At the DFT-PBE level, a two-dimensional structure of TaVSn₄S₂Se₁₀ shows a mean distance to the closest neighbouring atom of 2.552 Å, a thickness between the outermost atoms of 3.134 Å, a cell parameter a of 6.582 Å, a lattice parameter b of 11.46 Å, an average distance from V to its 6 nearest neighbors of 2.507 Å and an average distance from Ta to its 6 nearest neighbors of 2.596 Å. At the DFT (LDA) level, the (001) surface plane of MoPt (No. 51) (thickness t = 4.9 Å) shows a mean distance to the closest neighbouring atom of 2.678 Å, a slab thickness d between the centres of the outermost atoms of 2.967 Å and a shortest interatomic distance d_min of 2.678 Å. According to DFT-PBEsol, the (010) surface plane of Li₂AgCl₃ (No. 71) (thickness t = 7.9 Å) has a mean distance to the closest neighbouring atom of 2.525 Å, a slab thickness d between the centres of the outermost atoms of 5.391 Å and a shortest interatomic distance d_min of 2.423 Å. According to DFT-r2SCAN, a two-dimensional structure of Ga₆Te₃Se₂S has a mean distance to the closest neighbouring atom of 2.485 Å, a thickness between the outermost atoms of 4.882 Å, a cell parameter a of 6.765 Å, an average distance from Se to its 3 nearest neighbors of 2.526 Å and an average distance from S to its 3 nearest neighbors of 2.400 Å. According to DFT-PBEsol, the (110) surface of NbP (I41md) (8.2 Å film) has a mean distance to the closest neighbouring atom of 2.461 Å, a slab thickness d between the centres of the outermost atoms of 7.151 Å and a shortest interatomic distance d_min of 2.380 Å. At the DFT-PBEsol level, the (001) surface plane of face-centered cubic Pd (thickness t = 3.9 Å) shows a mean distance to the closest neighbouring atom of 2.696 Å, a slab thickness d between the centres of the outermost atoms of 1.873 Å and a shortest interatomic distance d_min of 2.696 Å. According to DFT-PBEsol, a (0001) thin film of Ru (~13 Å thick, outermost Ru replaced by Pt) has a mean distance to the closest neighbouring atom of 2.623 Å, a thickness between the outermost atoms of 10.76 Å and a nearest-neighbour separation between a substitutional atom and the host film of 2.731 Å. According to DFT-PBE, the (010) surface plane of Ta₂O₅ (No. 65) (thickness t = 6.6 Å) has a mean distance to the closest neighbouring atom of 1.941 Å, a slab thickness d between the centres of the outermost atoms of 4.552 Å and a shortest interatomic distance d_min of 1.893 Å. According to DFT-PBEsol, the (110) surface plane of Fe₂CoNi (No. 123) (thickness t = 8.1 Å) has a mean distance to the closest neighbouring atom of 2.384 Å, a slab thickness d between the centres of the outermost atoms of 6.319 Å and a shortest interatomic distance d_min of 2.363 Å. According to DFT-PBEsol, the (0001) surface of Sc2O3 (R-3c) (9.4 Å film) has a mean distance to the closest neighbouring atom of 2.017 Å, a slab thickness d between the centres of the outermost atoms of 7.021 Å and a shortest interatomic distance d_min of 1.940 Å. According to DFT-PBEsol, the (110) surface plane of vacancy-ordered double perovskite Cs₂SnCl₆ (No. 225) (thickness t = 11.0 Å) has a mean distance to the closest neighbouring atom of 2.692 Å, a slab thickness d between the centres of the outermost atoms of 10.69 Å and a shortest interatomic distance d_min of 2.421 Å. At the DFT-PBEsol level, the (101) surface plane of CaCo₂As₂ (No. 139) (thickness t = 3.7 Å) shows a mean distance to the closest neighbouring atom of 2.346 Å, a slab thickness d between the centres of the outermost atoms of 3.192 Å and a shortest interatomic distance d_min of 2.190 Å. At the DFT-PBEsol level, the (110) surface plane of FeCoPt₂ (No. 47) (thickness t = 4.3 Å) shows a mean distance to the closest neighbouring atom of 2.522 Å, a slab thickness d between the centres of the outermost atoms of 2.177 Å and a shortest interatomic distance d_min of 2.472 Å. According to DFT-PBE, the (11-20) surface plane of VTaC₂ (No. 166) (thickness t = 6.2 Å) has a mean distance to the closest neighbouring atom of 2.039 Å, a slab thickness d between the centres of the outermost atoms of 4.639 Å and a shortest interatomic distance d_min of 1.952 Å. At the DFT-PBE level, the (100) surface of CaBeTiPb2 (P4/nmm) (9.0 Å film) shows a mean distance to the closest neighbouring atom of 2.673 Å, a slab thickness d between the centres of the outermost atoms of 7.710 Å and a shortest interatomic distance d_min of 2.443 Å. At the DFT-PBEsol level, the (11-20) surface plane of HfTa₂O₆ (No. 164) (thickness t = 5.4 Å) shows a mean distance to the closest neighbouring atom of 2.012 Å, a slab thickness d between the centres of the outermost atoms of 4.597 Å and a shortest interatomic distance d_min of 1.942 Å.